r2SCAN+rVV10 run on wurtzite-structure ZnS with 50% of its cation sites occupied by Cd, σ = 0, single SQS configuration, Zn24Cd24S48 (remark: not checked against measurements) finished: k_t² = 1.5 %
PBEsol run on wurtzite ZnO:Zr with 2.08% cation-site substitution and 2.08% of cation sites vacant for charge compensation, σ = 0, single SQS configuration, Zn46ZrO48 (remark: not checked against measurements) finished: k_t² = 7.5 %
r2SCAN+rVV10 run on (Be, Ti)-codoped w-AlN with Be on 4.17% and Ti on 4.17% of cation sites, σ = 0, single SQS configuration, Al44Be2Ti2N48 (remark: this method missed its lab check) finished: k_t² = 7.0 %
r2SCAN run on wurtzite-structure ZnS with 41.7% of its cation sites occupied by Cd, σ = 0, single SQS configuration, Zn28Cd20S48 (remark: not checked against measurements) finished: k_t² = 0.9 %
r2SCAN+rVV10 run on wurtzite ZnO with Cd on 8.33% of the cation sites, (0001) film at 0% biaxial strain, one quasi-random Zn44Cd4O48 cell (remark: not checked against measurements) finished: k_t² = 9.3 %
HSE06 run on wurtzite ZnO:Ge with 2.08% cation-site substitution and 2.08% of cation sites vacant for charge compensation, σ = 0, single SQS configuration, Zn46GeO48 (remark: not checked against measurements) finished: k_t² = 7.1 %
HSE06 run on wurtzite-phase AlN in which 25% of the cations are replaced by magnesium and 25% by hafnium, with the substituents filling entire cation columns along the polar axis, Al24Mg12Hf12N48 supercell, cell shape and volume relaxed to zero stress (remark: the same calculation in r2SCAN+rVV10 missed its lab check) finished: k_t² = 23.2 %
PBEsol run on wurtzite-structure GaN with 4.17% of its cation sites occupied by Fe, σ = 0, single SQS configuration, Ga46Fe2N48 (remark: not checked against measurements) finished: k_t² = 1.4 %